Calculated properties

Q: What does LAK ΔSCF on r2SCAN geometries give for an O atom (neighbours Zn at 1.90 Å (which has 4 O), In at 2.08 Å (5 O), In at 2.10 Å (6 O)) in amorphous multicomponent oxide with In, Ga and Zn cations in a mole ratio of 3:2:1 (defect-free, quenched sample 6) (remark: not checked against measurements; a learned potential made the glass)?
A: The core-electron binding energy shift ΔCEBE of O 1s from the O mean in the defect-free film is -0.92 eV.

Q: What does PBEsol ΔSCF on r2SCAN+rVV10 geometries give for an O atom (bonded to H and C; accepting an H bond from O, donating an H bond to O) of intact adsorbed hexafluoroacetylacetone (enol) on (001)-oriented monoclinic HfO2 after surface hydroxylation (7.6 × 10¹⁴ OH/cm² in bridging sites) (coverage 0.95 per nm²) (remark: not checked against measurements; at best metastable, as a reacted form is lower)?
A: The core-level O 1s binding-energy shift relative to O bonded to H and C in gaseous Hhfac is -1.87 eV.

Q: What does r2SCAN ΔSCF on HSE06 geometries give for an O atom (bonded to 1 H at 0.96 Å and 2 Hf at 2.15 to 2.25 Å; bonded to the added H; 1.0 Å into the amorphous HfO2 from the interface) at an O vacancy with added NH (charge +6; 0.7 Å into the amorphous In3GaZn2O8 from the interface) in a stack of a-HfO2 on a-In3GaZn2O8 (remark: atoms' shifts narrowly missed their lab check; one small model of the interface; includes a wider rearrangement of the stack; atoms move off their sites; the passivant doesn't stay bonded at the defect; a lower structure may be missing)?
A: The O 1s core-level shift (CLS) referenced to the same atom in the defect-free cell is 3.01 eV.

Task: estimate the HSE06 ΔSCF on r2SCAN geometries result for an O atom (neighbours Zn at 1.89 Å (which has 4 O), Zn at 1.94 Å (4 O), Zn at 1.95 Å (4 O)) in amorphous multicomponent oxide with In, Ga and Zn cations in a mole ratio of 1:1:4 (defect-free, quenched sample 6) (remark: not checked against measurements; a learned potential made the glass).
Answer: core-electron binding energy shift ΔCEBE of O 1s from the O mean in the defect-free film -0.64 eV